orthorhombic ZrHf$_{3}$C$_{2}$N$_{2}$ (Pmm2, orthorhombic)
functional: DFT-PBEsol
average DOS within approximately ±0.4 eV of the Fermi level: 0.207 states/eV per atom

TiNbGe4 (Amm2), neutral Nb vacancy, 30-atom cell
functional: r²SCAN+D3(BJ)
average DOS within approximately ±0.4 eV of the Fermi level: 0.365 states/eV per atom

orthorhombic RuB$_{2}$, C-for-B substitution (CB), site fraction 1/16
functional: DFT-PBEsol
average DOS within approximately ±0.4 eV of the Fermi level: 0.290 states/eV per atom

cubic Ti$_{2}$FeO$_{4}$ (Fd$\bar{3}$m, cubic)
functional: DFT-PBEsol
average DOS within approximately ±0.4 eV of the Fermi level: 0.767 states/eV per atom
spin polarization around the Fermi energy: -57.69 %

trigonal GeSi$_{3}$C$_{3}$Sn (P3m1, trigonal), Sb-for-Ge substitution (SbGe), site fraction 1/4
functional: DFT-r2SCAN
average DOS within approximately ±0.4 eV of the Fermi level: 0.165 states/eV per atom

orthorhombic ordered TiSi$_{0.75}$Ge$_{0.25}$ (Fmmm, orthorhombic)
functional: DFT-PBE
average DOS within approximately ±0.4 eV of the Fermi level: 0.626 states/eV per atom

tetragonal In$_{2}$CaSi$_{2}$ (P4mm, tetragonal)
functional: optB88-vdW
average DOS within approximately ±0.4 eV of the Fermi level: 0.210 states/eV per atom

AlB2-type NbB$_{2}$, neutral interstitial B (B$_{i}$), 24 atoms/cell
functional: DFT-PBEsol
average DOS within approximately ±0.4 eV of the Fermi level: 0.293 states/eV per atom

orthorhombic Zn$_{2}$CuNi (Pmmm, orthorhombic), Fe-for-Ni substitution (FeNi), doped at 1 in 8, biaxially strained by -2.4% in the (010) plane (tetragonal {001})
functional: DFT-PBEsol
average DOS within approximately ±0.4 eV of the Fermi level: 0.416 states/eV per atom
spin polarization around the Fermi energy: -9.12 %
cell spin magnetic moment: 2.105 μB
highest spin magnetic moment among all atomic sites: 2.364 μB

tetragonal Cu$_{2}$Ni (I4/mmm, tetragonal)
functional: DFT-r2SCAN
remark: doubtful
average DOS within approximately ±0.4 eV of the Fermi level: 0.673 states/eV per atom

ZrMoS4 (P-6m2), neutral S vacancy (next to 3 Mo), 24-atom cell
functional: LAK
remark: doubtful
average DOS within approximately ±0.4 eV of the Fermi level: 0.293 states/eV per atom

tetragonal WGeSi (I4mm, tetragonal)
functional: DFT-r2SCAN
average DOS within approximately ±0.4 eV of the Fermi level: 0.151 states/eV per atom